First-principles data

compound & space group & system & method & remark & result \\
\hline
Ta2N & #162 & F interstitial defect, ground-state configuration, F adjacent to 4 Ta and 3 N, F2 gas as the F reservoir & r²SCAN & not checked against measurements & E_sol (no ZPE) -0.44 eV; E_sol (with ZPE) -0.38 eV \\
densified a-SiO2 & - & one triplet O2 molecule, most favorable site in one cell, center to nearest glass atom 2.57 Å before insertion, shortest contact after insertion 2.79 Å for O–O & r²SCAN on r²SCAN+rVV10 geometries & not checked against measurements; the glass is a bond-switching model; the search can miss sites where the gas takes an electron or reacts & E(host + dissolved gas) − E(host) − E(free gas) 0.13 eV \\
methyl-terminated OSG (SiCOH) with Me/Si = 1.0 (Si22C22O33H66 cell) & - & one N2 molecule, lowest-energy site in one cell, centered 2.39 Å from the nearest atom of the pristine glass, shortest contact N–H 2.76 Å & r²SCAN on r²SCAN+rVV10 geometries & not checked against measurements; the glass is a bond-switching model & E(host + dissolved gas) − E(host) − E(free gas) -0.01 eV \\
Mo interstitial in a-AlN & - & in the 0 charge state, mean over the most stable site of each cell & DD-PBE0 on r²SCAN geometries & not checked against measurements; a learned potential made the glass & solution energy relative to an isolated Mo atom -2.04 eV \\
TaN & #187 & bound C–vacancy pair, with the vacancy on the N site,, C coordinated by 6 Ta, vacancy formation energy included, referenced to diamond and elemental N & r²SCAN+rVV10 on rescaled r²SCAN geometries & not checked against measurements & E_sol (no ZPE) 1.64 eV \\
IrAl & Pm-3m & N trapped at a vacancy of Ir, N next to 4 Al and 1 Ir, including the vacancy's formation, N taken from NH3 with release of H2, removed Ir referred to the pure element & RPBE on rescaled r²SCAN geometries & not checked against measurements; the real crystal is probably full of vacancies, unlike this ideal one & E_sol (no ZPE) 2.58 eV; solution energy E_sol with r²SCAN ZPE 2.18 eV \\
amorphous SiN:H containing 20 at.% hydrogen (modeled as Si44N62H26) & - & one NO molecule, lowest-energy site in one cell, centered 2.2 Å from the nearest atom of the pristine glass, shortest contact N–H 2.25 Å & r²SCAN+rVV10 & not checked against measurements; the glass is a bond-switching model; the search can miss sites where the gas takes an electron or reacts & E(host + dissolved gas) − E(host) − E(free gas) -0.17 eV; ZPE term in the dissolution energy 0.03 eV \\
NbC & #225 & Ru replacing C, element-rich limits at μi = μi(pure element) or where a vacancy formation energy reaches zero, other compounds neglected & r²SCAN & not checked against measurements & Ru impurity formation energy in the Nb-rich limit, referenced to bulk Ru 4.79 eV; Ru impurity formation energy in the C-rich limit, referenced to bulk Ru 4.85 eV \\
AlTi2C & #194 & O interstitial defect, ground-state configuration, O adjacent to 3 Al and 2 Ti, O2 gas as the O reservoir & PBEsol on rescaled r²SCAN geometries & not checked against measurements & E_sol (no ZPE) -3.90 eV; solution energy E_sol with r²SCAN ZPE -3.87 eV \\
an extra P atom in amorphous Ti42C17N41 & - & relaxed from the largest voids, mean over sites & PBEsol on r²SCAN geometries & not checked against measurements; a learned potential made the glass & solution energy relative to bulk P 0.06 eV \\
hydrogenated amorphous silicon carbonitride (SiCN:H) with 21% H (modelled as Si46N32C26H28) & - & one H2O molecule, at one cell's lowest site, centred 1.9 Å from the nearest atom of the undisturbed glass, closest contact H to H 1.59 Å & PBE0-D3(BJ) on r²SCAN+rVV10 geometries & not checked against measurements; the glass is a bond-switching model; for the intact gas, which may also react with the glass & E(host + dissolved gas) − E(host) − E(free gas) -0.56 eV \\
organosilicate glass (SiCOH) with two methyl groups to three Si (modelled as Si27C18O45H54) & - & one triplet O2 molecule, at one cell's lowest site, centred 2.82 Å from the nearest atom of the undisturbed glass, closest contact O to H 2.61 Å & r²SCAN+rVV10 & not checked against measurements; the glass is a bond-switching model; the search can miss sites where the gas takes an electron or reacts & E(host + dissolved gas) − E(host) − E(free gas) -0.29 eV; ZPE term in the dissolution energy 0.02 eV \\
ScAl3 & #221 & Ru replacing Sc, element-rich limits at μi = μi(pure element) or where a vacancy formation energy reaches zero, other compounds neglected & RPBE on r²SCAN geometries & not checked against measurements & Ru impurity formation energy in the Al-rich limit, referenced to bulk Ru -0.39 eV; Ru impurity formation energy in the Sc-rich limit, referenced to bulk Ru 1.36 eV \\
Cu interstitial in a-MgAl2O4 & - & -1 charge state, Fermi level at the middle of the gap, averaged over supercells using the most stable site in each & r²SCAN+rVV10 on r²SCAN geometries & not checked against measurements; a learned potential made the glass & solution energy relative to bulk Cu 3.98 eV; solution energy relative to an isolated Cu atom -0.16 eV \\
WSi2 & #139 & Mo replacing W & r²SCAN & not checked against measurements; may not be converged with the cell's size & solution energy of Mo relative to bulk Mo and bulk W -0.49 eV \\
V & #229 & O interstitial defect, most favorable site, O 6-fold coordinated to V, μ_O referenced to H2O consumed and H2 formed & r²SCAN+rVV10 on rescaled r²SCAN geometries & the same calculation in r2SCAN missed its lab check on heats of solution; run without spin, though r2SCAN would give the crystal moments & E_sol (no ZPE) -2.43 eV; solution energy E_sol with r²SCAN ZPE -2.64 eV \\
Bi interstitial in a-Al2O3 & - & +2 charge state, Fermi level at the middle of the gap, averaged over supercells using the most stable site in each & HSE06 on r²SCAN geometries & not checked against measurements; a learned potential made the glass & solution energy relative to an isolated Bi atom 0.66 eV \\
RuAl & Pm-3m & W on Ru's site, rich limits set by the pure elements or spontaneous vacancies, ignoring other compounds & RPBE on r²SCAN geometries & not checked against measurements & W impurity formation energy in the Ru-rich limit, referenced to bulk W 1.37 eV; W impurity formation energy in the Al-rich limit, referenced to bulk W 0.10 eV \\
Ta interstitial in a-W2N & - & relaxation started from the biggest holes in the network, averaged over sites & PBEsol on r²SCAN geometries & not checked against measurements; a learned potential made the glass; the glass settled further at some sites & solution energy relative to bulk Ta -0.71 eV \\
an extra Ru atom in amorphous Si4O5N2 & - & charge -1, Fermi level at mid-gap, mean over cells' lowest sites & DD-PBE0 on r²SCAN geometries & not checked against measurements; a learned potential made the glass & solution energy relative to an isolated Ru atom -1.38 eV \\
Al & #225 & O interstitial defect, most favorable site, O 4-fold coordinated to Al, μ_O referenced to H2O consumed and H2 formed & r²SCAN+rVV10 on rescaled r²SCAN geometries & the same calculation in r2SCAN missed its lab check on heats of solution & E_sol (no ZPE) -1.15 eV; solution energy E_sol with r²SCAN ZPE -1.37 eV \\
Rb interstitial in a-InGaZnO4 & - & +1 charge state, Fermi level at the middle of the gap, averaged over supercells using the most stable site in each & PBEsol on r²SCAN geometries & not checked against measurements; a learned potential made the glass & solution energy relative to bulk Rb -2.24 eV; solution energy relative to an isolated Rb atom -3.07 eV \\
Sc interstitial in a-SiO2 & - & in the 0 charge state, mean over the most stable site of each cell & HSE06 on r²SCAN geometries & not checked against measurements; a learned potential made the glass & solution energy relative to an isolated Sc atom -3.03 eV \\
W interstitial in a-TiSi & - & relaxation started from the biggest holes in the network, averaged over sites & PBEsol on r²SCAN geometries & not checked against measurements; a learned potential made the glass & solution energy relative to bulk W 0.42 eV \\